compound  symmetry  method  common logarithm of the Kondo scale TK in K  Kondo-model probability of an empty cerium 4f shell [%]  average 4f hybridisation strength Δ in the 3 eV window just below EF [meV]
CeCo5P3  Cmcm  GGA-PBEsol  3.3  26  144
Ce2Co3Ge5  Ibam  GGA-PBEsol  3.4  31  143
CeNi2Al5  Immm  GGA-PBEsol  1.9  4  95